First-principles data

reaction of [SbCl(OH)$_{3}$]⁻ with Cl⁻ and H⁺ in water to give [SbCl$_{2}$(OH)$_{2}$]⁻ and H$_{2}$O by ωB97M-V/SMD//B3LYP-D4 with no outer waters and a literature proton hydration energy (remark: not checked against measurements, and ωB97M-V/SMD's mean absolute error on binding constants is 8.1 log units) → logarithmic equilibrium constant log K at 25 °C 8.6, standard Gibbs energy of reaction (Δ$_{r}$G°) at 25 °C -49.0 kJ/mol
amorphous phase of In-Ga-Zn-O with 1:2:1 cation stoichiometry, Ga atom (neighbours O at 1.83, 1.83, 1.84 and 1.89 Å; nearest metal Ga at 2.83 Å), defect-free, quenched sample 2 by LAK ΔSCF on r2SCAN geometries (remark: not checked against measurements; a learned potential made the glass) → ΔBE(Ga 2p) relative to the Ga mean in the defect-free film 0.07 eV